First-principles data

tetragonal Cu$_2$BeGeSe$_4$ [I$\bar{4}$2m, #121]; r2SCAN; lattice constant a 5.383 Å; lattice constant c 11.21 Å
AuCuF6 [P21/c], (010) surface, 5.5 Å film; LDA (remark: doubtful: it includes the strain energy of another functional's geometry); surface energy 0.88 J/m²
monoclinic Ga$_2$Na$_2$O$_2$SSe [Pm, #6], neutral S on the Se site (S$_\text{Se}$), periodic cell with 32 atoms; HSE06; calculated widest gap near the Fermi level 3.618 eV; calculated gap between filled and empty levels 3.618 eV
tetragonal Ga$_2$ZnSe$_4$ [P$\bar{4}$2m, #111], As-on-Se substitution (As$_\text{Se}$), 1-in-16 replacement; LDA (remark: doubtful: it includes the strain energy of another functional's geometry); substitution energy 1.75 eV
orthorhombic SrCsCO$_3$F [Amm2, #38], Na-on-Sr substitution (Na$_\text{Sr}$), 1-in-4 replacement; LC-ωPBE; calculated widest gap near the Fermi level 7.118 eV; calculated gap between filled and empty levels 3.196 eV; net spin moment of the cell 1 μB; largest spin moment on one atom 0.200 μB
tetragonal BaHAt(100) surface [P4/nmm, #129], 7.1 Å thick layer; mBEEF (remark: doubtful: it includes the strain energy of another functional's geometry); surface energy 0.32 J/m²
hexagonal RhSr$_3$N$_3$(0001) surface [P6$_3$/m, #176], 7.9 Å thick layer; r2SCAN+SOC; density of states within about 0.2 eV of the Fermi level 0.798 states/eV per atom
tetragonal RhIr$_3$(100) surface [I4/mmm, #139], 5.7 Å thick layer; BLYP; work function 4.78 eV
W3Cr2 [P4/mmm]; PBEsol; density of states within about 0.2 eV of the Fermi level 0.603 states/eV per atom; shear modulus (Hill average) 133.2 GPa; Young's modulus (Hill average) 348.6 GPa; elastic constant C11 518.6 GPa; elastic constant C12 190.3 GPa; elastic constant C13 199.5 GPa
tetragonal Ni$_2$PdPtFe$_2$(110) surface [P4/mmm, #123], 3.7 Å thick layer; r2SCAN; net moment 1.46 μB per atom
orthorhombic RuTiGe [Pnma, #62], As-on-Ge substitution (As$_\text{Ge}$), 1-in-8 replacement; PBEsol; density of states within about 0.4 eV of the Fermi level 0.604 states/eV per atom
Ca2RuSi2 [C2/m], (010) surface, 6.4 Å film; r2SCAN; surface energy 1.33 J/m²